DFT results

With r²SCAN+rVV10, we obtain for platinum on the aluminum site (site 2 of 2) in Al4 C5 Zr2 [R-3m] (25% Pt) a density of states within about 0.4 eV of the Fermi level of 0.153 states/eV per atom.
With DD-r²SCANH, we obtain for Na3 Nb1 Se4 [I-43m] a theoretical widest gap near the Fermi level of 2.543 eV and a theoretical gap between filled and empty levels of 2.543 eV.
Calculations on Ca3 Lu4 O9 [R3] with GGA-PBEsol yield an elastic constant C13 of 66.43 GPa, an elastic constant C33 of 259.1 GPa, an elastic constant C44 of 33.04 GPa and a Poisson's ratio (Hill average) of 0.326.
Calculations on Ca1 O4 Y2 [Fd-3m] with HSE yield a theoretical widest gap near the Fermi level of 5.813 eV and a theoretical gap between filled and empty levels of 5.813 eV.
With GGA-PBEsol, we obtain for iridium on the aluminum site (next to 1 N) in Al6 C3 N2 [R-3m] (1 in 24) (remark: doubtful) a net spin moment of the cell of 0.230 μB and a largest spin moment on one atom of 0.064 μB.
Calculations on neutral antisite antimony on the indium sublattice (site 3 of 5) in As2 Ga2 In5 Sb5 [R3m] (42-atom cell, from the pure elements) with GGA-PBEsol (remark: doubtful: it relaxed to a cell whose proportions differ from the given one's by over 8%) yield a defect formation energy of 1.37 eV.
Calculations on cobalt on the iridium site (next to 2 Fe, 8 Ir and 2 Pt) in Fe1 Ir6 Pt1 [P4/mmm] (1 in 24) with r²SCAN yield a substitution energy of 0.00 eV.
With r²SCAN+D3(BJ), we obtain for Hf4Te7S [P3m1] a density of 7.547 g/cm³, a mean distance to the nearest neighbour of 2.766 Å, a lattice constant a of 7.850 Å, a lattice constant c of 6.757 Å, a mean distance from S to its 3 nearest neighbours of 2.542 Å and a mean distance from Te to its 3 nearest neighbours of 2.881 Å.
Calculations on RhNi2Zn3 [P4/mmm] with MACE-MPA-0 (machine-learned potential) yield a shear modulus (Hill average) of 55.18 GPa, a Young's modulus (Hill average) of 147.0 GPa, an elastic constant C11 of 170.9 GPa, an elastic constant C12 of 134.5 GPa, an elastic constant C13 of 127.3 GPa and an elastic constant C33 of 190.4 GPa.
Calculations on Mg2 Sr3 Zn7 [C2/m] with HSEsol yield a theoretical band gap of 0.00 eV.
With BEEF-vdW, we obtain for Ag1 O6 Sr2 W1 [C2/m] a density of states within about 0.4 eV of the Fermi level of 0.231 states/eV per atom.
With TASK, we obtain for Au3 Mg5 (101) [I4/mcm] (11.9 Å film) a work function of 3.50 eV.
With HSE, we obtain for gold on the copper site in Cu2 Se4 Sn1 Zn1 [I-42m] (1 in 8) (remark: doubtful: it includes the strain energy of another functional's geometry) a substitution energy of 0.93 eV.
With r²SCAN, we obtain for Ge1 Na1 Sb1 (10-10) [P6_3mc] (7.0 Å film) an ionization energy of 3.87 eV.
Calculations on cadmium on the indium site (site 4 of 5) in Ga1 In5 P2 Sb4 [Pmm2] (1 in 10) with rMS-RPBEl (remark: doubtful) yield a net spin moment of the cell of 0.159 μB and a largest spin moment on one atom of 0.027 μB.
With LDA, we obtain for a neutral Ti vacancy (site 2 of 2) in Ti4VCrN6 [C2/m] (24-atom cell, from the pure elements) (remark: doubtful: it includes the strain energy of another functional's geometry) a defect formation energy of 4.34 eV.